Computed values

fluorinated wz-ZnO(10-10) (11.9 F/nm²) with adsorbed NF3, associative (non-dissociative) adsorption at 0.75 nm⁻² by r2SCAN+rVV10 (remark: the surface is metastable, as it has a lower form; at best metastable, as a reacted form is lower in r2SCAN+rVV10) => Bader charge on the adsorbate (net, positive for electron loss) 0.00 e, VL shift upon adsorption -0.12 eV
SiH2F adsorbed on the Si-terminated (10-11) surface of hexagonal MoSi2 by rev-vdW-DF2 (remark: the surface itself rearranges; a pose with a barely broken bond is lower; some starts fell apart, so it may be short-lived) => Bader charge on the adsorbate (net) -0.34 e, adsorption-induced work function change at a coverage of one adsorbate per 1.07 nm² 0.00 eV, highest harmonic wavenumber of the adsorbate 2110 cm-1
AlI4 surface species on an Al3Ta(110) slab with aluminum termination by rev-vdW-DF2 (remark: a bond is so stretched that an adsorbate may be little more than its pieces; some starts fell apart, so it may be short-lived) => Bader charge on the adsorbate (net) -1.58 e, adsorption-induced work function change at a coverage of one adsorbate per 1.4 nm² 0.78 eV, highest harmonic wavenumber of the adsorbate 292 cm-1
adsorbed POCl3 on hydroxylated alpha-Al2O3(0001), 15.3 bridging OH/nm², associative (non-dissociative) adsorption at 0.73 nm⁻² by r2SCAN+rVV10 => Bader charge on the adsorbate (net, positive for electron loss) 0.00 e, VL shift upon adsorption -0.08 eV
CH2CH on Pt(111) by rev-vdW-DF2 => Bader charge on the adsorbate (net) 0.01 e, adsorption-induced work function change at a coverage of one adsorbate per 1.29 nm² -0.45 eV, highest harmonic wavenumber of the adsorbate 2996 cm-1
Rh(CH2CHCH2)2* on Al/Rh-terminated RhAl(110) by rev-vdW-DF2 => Bader charge on the adsorbate (net) -1.26 e, adsorption-induced work function change at a coverage of one adsorbate per 1.01 nm² -0.93 eV, highest harmonic wavenumber of the adsorbate 3099 cm-1
H2S on hydroxylated monoclinic ZrO2(001) with 7.5 bridging OH per nm², associative (non-dissociative) adsorption at 0.93 nm⁻² by r2SCAN+rVV10 => Bader charge on the adsorbate (net, positive for electron loss) 0.06 e, VL shift upon adsorption -0.37 eV
CoH* on Co/Si-terminated CoSi(100) by rev-vdW-DF2 => Bader charge on the adsorbate (net) -0.39 e, adsorption-induced work function change at a coverage of one adsorbate per 1.17 nm² -0.05 eV, highest harmonic wavenumber of the adsorbate 1362 cm-1
ReO3Me adsorbed on bare Cu(111), coverage 1.14 per nm², intact by r2SCAN+rVV10 => Bader charge on the adsorbate (net, positive for electron loss) -0.83 e, change in work function on adsorption (ΔΦ) -0.23 eV
MoCl5 adsorbed on the (0001) face of β-Si3N4 carrying 6.0 × 10¹⁴ cm⁻² OH and 6.0 × 10¹⁴ cm⁻² NH, associative (non-dissociative) adsorption at 0.67 nm⁻² by r2SCAN+rVV10 (remark: the surface is metastable, as it has a lower form; a bond of the surface opens) => Bader charge on the adsorbate (net, positive for electron loss) -0.29 e, VL shift upon adsorption 0.37 eV, magnitude of the net Hirshfeld spin moment on the adsorbate 1.01 Bohr magnetons
TaHCp adsorbed on Si-terminated TaSi2(10-12) by rev-vdW-DF2 => Bader charge on the adsorbate (net) 0.44 e, adsorption-induced work function change at a coverage of one adsorbate per 1.53 nm² -0.76 eV, highest harmonic wavenumber of the adsorbate 3161 cm-1
NH2NH on NH-precovered Mo(110) (7.1 NH/nm²), simulation cell of 1.12 nm² in the surface plane by rev-vdW-DF2 (remark: the layer rearranges into a lower form than its reference; the layer has a lower arrangement that the search missed; the search may have missed a lower arrangement of the layer) => Bader charge on the adsorbate (net) -0.53 e, ΔΦ_ads -0.53 eV, highest harmonic wavenumber of the adsorbate 3305 cm-1
CCHCHCHC adsorbate on Al-terminated γ-TiAl (110) by rev-vdW-DF2 => Bader charge on the adsorbate (net) -3.61 e, adsorption-induced work function change at a coverage of one adsorbate per 1.37 nm² -0.22 eV, highest harmonic wavenumber of the adsorbate 3063 cm-1
Ru(cyclo[CCHCHCHCH]) adsorbed on Ru(0001) precovered with 3.9 N per nm², 1.02 nm² cell by rev-vdW-DF2 (remark: the layer rearranges into a higher form than its reference, and a lower one may exist; the search may have missed a lower arrangement of the layer) => Bader charge on the adsorbate (net) 0.22 e, ΔΦ_ads -1.05 eV, highest harmonic wavenumber of the adsorbate 3144 cm-1
CH adsorbed on Ir(211) by rev-vdW-DF2 => Bader charge on the adsorbate (net) -0.35 e, adsorption-induced work function change at a coverage of one adsorbate per 1.09 nm² -0.16 eV, highest harmonic wavenumber of the adsorbate 2982 cm-1
PH2 on Rh(211) by rev-vdW-DF2 (remark: some starts fell apart, so it may be short-lived) => Bader charge on the adsorbate (net) 0.13 e, adsorption-induced work function change at a coverage of one adsorbate per 1.07 nm² -0.25 eV, highest harmonic wavenumber of the adsorbate 2328 cm-1
CCCC/PtSi(011), Si-terminated, axes b < a < c by rev-vdW-DF2 => Bader charge on the adsorbate (net) -1.58 e, adsorption-induced work function change at a coverage of one adsorbate per 1.58 nm² 0.05 eV, highest harmonic wavenumber of the adsorbate 1985 cm-1
BuPO3H2 adsorbed on dried amorphous SiO2, with strained, exposed Si and 1.4 free OH per nm², associative (non-dissociative) adsorption at 0.69 nm⁻² by r2SCAN+rVV10 (remark: one small patch, and a learned potential made the glass; the surface is metastable, as it has a lower form; at best metastable, as a reacted form is lower in r2SCAN+rVV10) => Bader charge on the adsorbate (net, positive for electron loss) -0.02 e, VL shift upon adsorption -0.81 eV
SiBrCl2 surface species on a Mo5Si3(110) slab with silicon termination by rev-vdW-DF2 => Bader charge on the adsorbate (net) -0.41 e, adsorption-induced work function change at a coverage of one adsorbate per 1.01 nm² 0.36 eV, highest harmonic wavenumber of the adsorbate 482 cm-1
SiHI2 on Si-precovered (16.1 nm⁻²), Si-terminated CoSi2(111), simulation cell of 1.12 nm² in the surface plane by rev-vdW-DF2 => Bader charge on the adsorbate (net) -0.06 e, ΔΦ_ads -0.14 eV, highest harmonic wavenumber of the adsorbate 2134 cm-1
HCOOH adsorbed on a free sheet of graphene, coverage 0.77 per nm², intact by r2SCAN+rVV10 => Bader charge on the adsorbate (net, positive for electron loss) -0.02 e, change in work function on adsorption (ΔΦ) 0.00 eV
N(CH3)2 on Al-terminated theta-phase CuAl2(001) with a preadsorbed oxygen density of 13.7 × 10¹⁴ atoms/cm², simulation cell of 1.46 nm² in the surface plane by rev-vdW-DF2 (remark: the surface itself rearranges; the layer rearranges into a lower form than its reference; the layer has a lower arrangement that the search missed; may include a further rebuilding of the surface) => Bader charge on the adsorbate (net) -0.80 e, ΔΦ_ads -0.42 eV, highest harmonic wavenumber of the adsorbate 3043 cm-1
CH2N adsorbed on Si-terminated TiSi(210) (axes b < c < a) by rev-vdW-DF2 => Bader charge on the adsorbate (net) -1.43 e, adsorption-induced work function change at a coverage of one adsorbate per 0.97 nm² -0.06 eV, highest harmonic wavenumber of the adsorbate 3070 cm-1
W(CH3)3 on Si-terminated tetragonal WSi2(112) by rev-vdW-DF2 (remark: some starts fell apart, so it may be short-lived) => Bader charge on the adsorbate (net) -0.37 e, adsorption-induced work function change at a coverage of one adsorbate per 1.24 nm² -0.38 eV, highest harmonic wavenumber of the adsorbate 3016 cm-1
H2 adsorbed on Al/Sc-terminated Al3Sc(111) precovered with 13.8 Al per nm², 1.16 nm² cell by rev-vdW-DF2 => Bader charge on the adsorbate (net) -0.02 e, ΔΦ_ads -0.01 eV, highest harmonic wavenumber of the adsorbate 4269 cm-1
SiI2N(C(CH3)(NCH3))(CH3) adsorbed on Ni/Si-terminated NiSi(010) (axes b < a < c) by rev-vdW-DF2 => Bader charge on the adsorbate (net) -1.45 e, adsorption-induced work function change at a coverage of one adsorbate per 1.16 nm² -0.41 eV, highest harmonic wavenumber of the adsorbate 3037 cm-1
HCOOH on clean Si(100)-p(2×2) with buckled dimers, associative (non-dissociative) adsorption at 0.85 nm⁻² by r2SCAN+rVV10 (remark: at best metastable, as a reacted form is lower in r2SCAN+rVV10) => Bader charge on the adsorbate (net, positive for electron loss) -1.40 e, VL shift upon adsorption 0.29 eV
Al(CH3CH(CH2)CH3) adsorbed on Al-terminated RuAl(100) by rev-vdW-DF2 => Bader charge on the adsorbate (net) -0.57 e, adsorption-induced work function change at a coverage of one adsorbate per 1.07 nm² 0.22 eV, highest harmonic wavenumber of the adsorbate 2995 cm-1
ClF3 adsorbed on a freestanding MoS2 monolayer with one S vacancy per 16 top-layer S sites, associative (non-dissociative) adsorption at 0.72 nm⁻² by r2SCAN+rVV10 (remark: at best metastable, as a reacted form is lower in r2SCAN+rVV10) => Bader charge on the adsorbate (net, positive for electron loss) -0.16 e, VL shift upon adsorption 0.44 eV
SiH3SiHSiH3/IrSi(011), Si-terminated, axes b < a < c by rev-vdW-DF2 (remark: an adsorbate has partly split; some starts fell apart, so it may be short-lived) => Bader charge on the adsorbate (net) 0.67 e, adsorption-induced work function change at a coverage of one adsorbate per 1.57 nm² -0.25 eV, highest harmonic wavenumber of the adsorbate 2147 cm-1
NiF adsorbed at the Ni-terminated (100) face of δ-Ni2Si, with axes b < a < c by rev-vdW-DF2 => Bader charge on the adsorbate (net) -0.52 e, adsorption-induced work function change at a coverage of one adsorbate per 1.05 nm² 0.30 eV, highest harmonic wavenumber of the adsorbate 421 cm-1
CHCHC bound to the (001) face of β-Mo2N terminated by both molybdenum and nitrogen by rev-vdW-DF2 => Bader charge on the adsorbate (net) -1.26 e, adsorption-induced work function change at a coverage of one adsorbate per 1.08 nm² 0.01 eV, highest harmonic wavenumber of the adsorbate 3047 cm-1